r2SCAN run on Ca5As2OS in Cmc2_1, orthorhombic finished: computed band gap = 1.51 eV